compound & symmetry & system & functional & remark & result & measured \\
\hline
tetragonal WSi2(101) surface & - & thickness t = 9.0 Å & DFT (LDA) & - & D(E) averaged from about 0.2 eV below to about 0.2 eV above EF 0.456 states/eV per atom & - \\
orthorhombic Ta2O5(010) surface & #59 & thickness t = 19.5 Å & HSE06@PBE & - & computed band gap Eg 2.79 eV & bulk Ta2O5 (phase not stated): band gap 4.0 eV \\
orthorhombic InGaAlSb3 & #44 & neutral vacancy on the Al sublattice, +2% biaxial strain in the (100) plane ({100} in the parent tetragonal cell), 30-atom supercell, referenced to the pure elements & SevenNet-0 (machine-learned potential) & - & formation enthalpy 1.24 eV & - \\
WMoO6 & Pm & sheet, 1 layer & DFT (LDA) & doubtful: it includes the strain energy of another functional's geometry & enthalpy of formation -2.30 eV/atom & - \\
gamma-AlH3(010) surface & - & thickness t = 11.1 Å & MACE-MPA-0 (machine-learned potential) & - & surface energy per unit area 0.53 J/m² & - \\
HfZr2S6 & P-3m1 & neutral Zr-on-Hf antisite, 36-atom cell, from the pure elements & DFT-PBEsol & doubtful & formation enthalpy -0.20 eV & - \\
trigonal Sc2Ge2S5 & #164 & two-dimensional (2D) nanosheet, 1-layer & rev-vdW-DF2 & - & computed band gap Eg 1.08 eV & - \\
VTiSi2 & Cmmm & - & DFT-PBEsol & - & D(E) averaged from about 0.4 eV below to about 0.4 eV above EF 0.713 states/eV per atom & - \\
monoclinic In3GaN4 & #8 & - & DFT-PBE & - & smallest interatomic separation 1.993 Å & - \\
rhombohedral SrHg & #166 & - & DFT (LDA) & - & D(E) averaged from about 0.4 eV below to about 0.4 eV above EF 0.648 states/eV per atom & - \\
triclinic Pb5CdTe6 & #2 & - & DFT-HSE06 & doubtful & computed largest spacing between adjacent energy levels near the Fermi level 1.168 eV; computed energy gap between occupied and unoccupied states 1.168 eV & - \\
tetragonal Sr2ZrTiO6(100) surface & #87 & thickness t = 5.6 Å & DFT-PBEsol & - & valence band maximum below the vacuum level 5.44 eV & - \\
spinel NiCo2S4 & - & P substitutional on S, 12.5% P substitution & DFT-r2SCAN & - & a-axis length 9.286 Å; average nearest-neighbor distance at the 4-coordinate dopant site 2.234 Å; change in average atomic volume -0.201 % & - \\
orthorhombic Ge2N2O(110) surface & #44 & thickness t = 11.8 Å & MACE-MPA-0 (machine-learned potential) & - & surface energy per unit area 1.53 J/m² & - \\
monoclinic Sn2PbGeSi8 & #8 & - & DFT-PBEsol & - & enthalpy of formation 0.18 eV/atom & - \\
orthorhombic InGaAsSb(100) surface & #25 & thickness t = 10.9 Å & DFT-PBE & - & average distance from each atom to its closest neighbor 2.616 Å; film thickness (nucleus to nucleus) 9.550 Å; smallest interatomic separation 2.476 Å & - \\
rhombohedral CdSnSb2 & #160 & Al substitutional on Sn, site fraction 1/7 & DFT (LDA) & doubtful: it includes the strain energy of another functional's geometry & energy of substitution -0.23 eV & - \\
rutile SnO2(100) surface & #136 & thickness t = 12.1 Å & DFT-HSE06 & - & computed direct gap Eg,dir 2.874 eV & SnO2 (P42/mnm): band gap 3.7 eV (n-type) \\
C15 ZrNi2 & - & - & DFT-PBE & - & D(E) averaged from about 0.4 eV below to about 0.4 eV above EF 1.012 states/eV per atom & - \\
trigonal HfZrTiN3 & #156 & vanadium substitutional on Ti, site fraction 1/4 & DFT-PBE & - & energy of substitution 1.59 eV & - \\
orthorhombic PtNiGe2(100) surface & #31 & thickness t = 3.6 Å & rev-vdW-DF2 & - & vacuum work function 5.05 eV & - \\
layered hexagonal AlN(0001) surface & - & thickness t = 14.6 Å & HSE06@PBE & - & electron affinity (EA) 1.68 eV & AlN (phase not stated): electron affinity 1.9 eV (clean surface, approximate) \\
InGaS3 & Cc & - & PET-OMAD-S (machine-learned potential) & - & polycrystalline shear modulus in the Voigt-Reuss-Hill approximation 17.05 GPa; VRH-averaged elastic modulus E 41.80 GPa; isotropic Poisson ratio (VRH) 0.226; longitudinal sound speed in the polycrystalline material 3.505 km/s; shear sound speed (polycrystalline) 2.086 km/s; elastic-constant Debye temperature TD 239.1 K & - \\
tetragonal KLaTi2O6(100) surface & #121 & thickness t = 11.1 Å & PBEsol+U & doubtful: it includes the strain energy of another functional's geometry & surface energy per unit area 0.99 J/m² & - \\